According to r2SCAN, BiMg2O2(PO4) in Pnma, orthorhombic has a net spin moment of 0.0 μB per atom.
At the r2SCAN level, Cr3Si-type Nb3Si shows a net spin moment of 0.0 μB per atom.
At the r2SCAN level, Rb2LiAlF6 in R-3m, rhombohedral shows a net spin moment of 0.0 μB per atom.
According to r2SCAN, TiGaAl in I41/amd has a net spin moment of 0.0 μB per atom.
At the r²SCAN+rVV10 level, UMoO6 in R3 shows a net spin moment of 0.0 μB per atom.
According to PBEsol, La3Hf2N6 in I4/mmm, tetragonal has a net spin moment of 0.0 μB per atom.
At the r2SCAN level, CsZrAu4 in P6/mmm, hexagonal shows a net spin moment of 0.0 μB per atom.
At the r²SCAN+rVV10 level, Ba5Re3O15Br in P6_3cm, hexagonal shows a net spin moment of 0.0 μB per atom.
According to HSE06, Ba2MgIn2As4 in C222, orthorhombic has a net spin moment of 0.0 μB per atom.
According to r2SCAN, TiNb10Cu in P4mm has a net spin moment of 0.0 μB per atom.
According to r2SCAN, Zr2TiN3 in Immm has a net spin moment of 0.0 μB per atom.
At the r²SCAN+rVV10 level, ordered Ba0.5Sr0.5MgSe2 in Cm, monoclinic shows a net spin moment of 0.0 μB per atom.
According to HSE06, BaCdPF in P4/nmm, tetragonal has a net spin moment of 0.0 μB per atom.
At the PBEsol level, HfCu2Si2 in I4/mmm, tetragonal shows a net spin moment of 0.0 μB per atom.
At the r2SCAN level, Ti3O3N2F4 in Amm2, orthorhombic shows a net spin moment of 0.0 μB per atom.
According to r2SCAN, RbBe2(BO3)F2 in R-3c has a net spin moment of 0.0 μB per atom.
At the r2SCAN level, Li2IrN in P6/mmm, hexagonal shows a net spin moment of 0.0 μB per atom.
According to r²SCAN+rVV10, La2Os2I in P6_3/mmc, hexagonal has a net spin moment of 0.0 μB per atom.
At the r²SCAN+rVV10 level, K2SnI4 in C2/m shows a net spin moment of 0.0 μB per atom.
According to r2SCAN, MgTiRh2 in Fm-3m, cubic has a net spin moment of 0.0 μB per atom.
At the r²SCAN+rVV10 level, KNbNiAs2 in I-4m2, tetragonal (remark: the magnetic order is undecided) shows a net spin moment of 0.0 μB per atom.
At the r2SCAN level, monazite TbPO4 (remark: 4f moments left out) shows a net spin moment of 0.0 μB per atom.
At the r2SCAN level, praseodymium gallium garnet (Pr3Ga5O12) (remark: 4f moments left out) shows a net spin moment of 0.0 μB per atom.
At the r2SCAN level, Mg6SbPN2 in I4/mmm, tetragonal shows a net spin moment of 0.0 μB per atom.
At the r²SCAN+rVV10 level, Na5PS4I2 in Amm2, orthorhombic shows a net spin moment of 0.0 μB per atom.
At the r2SCAN level, LiInTiS4 in Imma, orthorhombic shows a net spin moment of 0.0 μB per atom.
At the r²SCAN+rVV10 level, RbSCN in Cm, monoclinic shows a net spin moment of 0.0 μB per atom.
At the HSE06 level, RbHgBr in P4/nmm, tetragonal shows a net spin moment of 0.0 μB per atom.
According to r2SCAN, β-AgI in P63mc has a net spin moment of 0.0 μB per atom.
At the r2SCAN level, LiBa4Ta3O12 in R3m, rhombohedral shows a net spin moment of 0.0 μB per atom.
At the r2SCAN level, PtCdIn in P4/nmm, tetragonal shows a net spin moment of 0.0 μB per atom.
According to optB86b-vdW, Sr2BN2Br in R-3m, rhombohedral has a net spin moment of 0.0 μB per atom.